First-principles data

| formula | space group | case | theory | remark | result |
|---|---|---|---|---|---|
| KAuTe | P63/mmc | As substituting for Te, 1 in 8 | r2SCAN meta-GGA | - | lattice constant a 4.651 Å; lattice constant c 9.920 Å; mean distance from the doped site to its 3 nearest neighbours 2.479 Å; change in volume per atom -1.357 % |
| tetragonal strontium zinc antimonide SrZnSb2 | P4/nmm | K replacing Sr, sublattice concentration 1/8 | HSE06 hybrid DFT | - | substitution energy 1.57 eV |
| monoclinic Al6As2P3Sb | Cm | neutral missing Al atom (site 1 of 6), relative to the pure elements, supercell of 36 atoms | DFT (PBEsol) | - | formation energy 3.08 eV |
| tantalum telluride Ta2Te3 | - | S replacing Te (site 1 of 3) in a sheet, sublattice concentration 1/18 | DFT (PBEsol) | doubtful | work function 4.28 eV |
| tetragonal cadmium mercury zinc sulfide Cd2Hg2ZnS5 | I-4m2 | (1 0 0) surface plane, d_slab = 6.1 Å | DFT-LDA | - | ionization energy 5.68 eV |
| trigonal FeCoAl intermetallic | P3m1 | neutral Fe-on-Co antisite defect (8-fold site), 36-atom host supercell | mBEEF | - | largest spin moment on one atom 2.796 μB |
| triclinic BrCl6Co2Cu2I | P1 | - | MACE-MPA-0 (machine-learned potential) | - | shear modulus (Hill average) 3.58 GPa; Young's modulus (Hill average) 8.83 GPa; highest zone-centre vibration of the computed cell 300.8 cm⁻¹; energy of mixing from CuCoCl3I and CuCoCl3Br in the P1 structure 1.124 meV/atom; Poisson's ratio (Hill average) 0.232; longitudinal speed of sound in a polycrystal 1.853 km/s |
| rhombohedral HI2Y | R3m | - | r²SCAN+D3(BJ) | - | volume 26.6 Å³ per atom |
| MgLaYAg | P4mm | - | DFT (PBEsol) | without LO-TO splitting | highest zone-center phonon 216 cm⁻¹ |
| Ga2Al2NP3 | R3m | (11-20) surface, 5.5 Å film | DFT-LDA | doubtful: it includes the strain energy of another functional's geometry | surface energy 0.91 J/m² |
| monoclinic HfS5Se3Sn3 | Pm | sheet, layer number N = 1 | rVV10 | - | cleavage energy 0.35 J/m² |
| monoclinic hafnium platinum sulfide HfPtS4 | C2/m | sheet, thickness of 2 layers | HSE06+D3(BJ) | - | calculated smallest direct gap 2.204 eV |